Calculated properties

Within r2SCAN+rVV10, amorphous C64Si36 at 2.043 g/cm³ (remark: a learned potential made the glass; this method failed its lab check; its conductivities tend to be low) is found to have a harmonic Allen-Feldman heat conductivity at 300 K of 0.861 W/m-K and a thermal diffusivity at 300 K of 0.537 mm²/s.
Within r2SCAN+rVV10, a-(SnO2)0.659(In2O3)0.136(MgO)0.205 (remark: a learned potential made the glass; this method failed its lab check; its conductivities tend to be low) is found to have a harmonic Allen-Feldman heat conductivity at 300 K of 0.841 W/m-K and a thermal diffusivity at 300 K of 0.335 mm²/s.
a-As21Ge44Se35 was studied in r2SCAN+rVV10 (remark: a learned potential made the glass; this method failed its lab check; its conductivities tend to be low), where its harmonic Allen-Feldman heat conductivity at 300 K equals 0.211 W/m-K and its thermal diffusivity at 300 K equals 0.140 mm²/s.
amorphous As26Ge26Ga17Se31 was studied in r2SCAN+rVV10 (remark: a learned potential made the glass; this method failed its lab check; its conductivities tend to be low), where its harmonic Allen-Feldman heat conductivity at 300 K equals 0.231 W/m-K and its thermal diffusivity at 300 K equals 0.149 mm²/s.
Within r2SCAN+rVV10, a-Zr0.69Si0.25Hf0.06O2 (remark: a learned potential made the glass; this method failed its lab check; its conductivities tend to be low) is found to have a harmonic Allen-Feldman heat conductivity at 300 K of 0.919 W/m-K and a thermal diffusivity at 300 K of 0.383 mm²/s.
Within r2SCAN+rVV10, a-C0.51Si0.49 (density 2.469 g/cm³) (remark: a learned potential made the glass; the glass is under strong stress; this method failed its lab check; its conductivities tend to be low) is found to have a harmonic Allen-Feldman heat conductivity at 300 K of 1.20 W/m-K and a thermal diffusivity at 300 K of 0.626 mm²/s.
Within r2SCAN+rVV10, a-In0.53Ge0.22Zn0.13Al0.12O1.545 (remark: a learned potential made the glass; this method failed its lab check; its conductivities tend to be low) is found to have a harmonic Allen-Feldman heat conductivity at 300 K of 0.698 W/m-K and a thermal diffusivity at 300 K of 0.288 mm²/s.
Within r2SCAN+rVV10, a-Ga0.61Sn0.29Hf0.1O1.695 (remark: a learned potential made the glass; this method failed its lab check; its conductivities tend to be low) is found to have a harmonic Allen-Feldman heat conductivity at 300 K of 0.845 W/m-K and a thermal diffusivity at 300 K of 0.331 mm²/s.
Within r2SCAN+rVV10, amorphous In57Zn22Sn13Ga8 oxide (remark: a learned potential made the glass; this method failed its lab check; its conductivities tend to be low) is found to have a harmonic Allen-Feldman heat conductivity at 300 K of 0.783 W/m-K and a thermal diffusivity at 300 K of 0.310 mm²/s.
Within r2SCAN+rVV10, a-Si0.95Zr0.05OxNy (N/(N+O) = 0.23) (remark: a learned potential made the glass; this method failed its lab check; its conductivities tend to be low) is found to have a harmonic Allen-Feldman heat conductivity at 300 K of 0.966 W/m-K and a thermal diffusivity at 300 K of 0.520 mm²/s.
Within r2SCAN+rVV10, a-S61Sb21Si18 (remark: a learned potential made the glass; this method failed its lab check; its conductivities tend to be low) is found to have a harmonic Allen-Feldman heat conductivity at 300 K of 0.163 W/m-K and a thermal diffusivity at 300 K of 0.128 mm²/s.
Within r2SCAN+rVV10, a-Ga27Ge5Se21Te47 (remark: a learned potential made the glass; this method failed its lab check; its conductivities tend to be low) is found to have a harmonic Allen-Feldman heat conductivity at 300 K of 0.140 W/m-K and a thermal diffusivity at 300 K of 0.112 mm²/s.
Within r2SCAN+rVV10, a-As46Ge20Se34 (remark: a learned potential made the glass; this method failed its lab check; its conductivities tend to be low) is found to have a harmonic Allen-Feldman heat conductivity at 300 K of 0.160 W/m-K and a thermal diffusivity at 300 K of 0.112 mm²/s.
Within r2SCAN+rVV10, a-As45In15Se40 (remark: a learned potential made the glass; this method failed its lab check; its conductivities tend to be low) is found to have a harmonic Allen-Feldman heat conductivity at 300 K of 0.164 W/m-K and a thermal diffusivity at 300 K of 0.115 mm²/s.
Within r2SCAN+rVV10, a-Si-B (40 at.% B, balance Si, density 2.215 g/cm³) (remark: a learned potential made the glass; this method failed its lab check; its conductivities tend to be low) is found to have a harmonic Allen-Feldman heat conductivity at 300 K of 0.724 W/m-K and a thermal diffusivity at 300 K of 0.390 mm²/s.
Within r2SCAN+rVV10, a-Ge17Sb8Te75 (remark: a learned potential made the glass; this method failed its lab check; its conductivities tend to be low) is found to have a harmonic Allen-Feldman heat conductivity at 300 K of 0.139 W/m-K and a thermal diffusivity at 300 K of 0.120 mm²/s.